We ran r2SCAN on NiRuP (F-43m, cubic) and found that its unscreened plasma energy of free electrons is 6.22 eV, its lowest plasmon is 22.27 eV, its plasmonic quality −ε1/ε2 at 633 nm is 0.31, its sunlight absorbed by an opaque piece is 38 %, its daylight through a 10 nm film is 29 % and its mean interband ε2 from 800 to 2500 nm is 26.